Calculated properties

According to HSE06 hybrid DFT, a neutral interstitial Li atom in Ba3Hf2MnO9 (P-3m1) (periodic cell with 30 atoms) has a maximum host-atom displacement of 0.425 Å.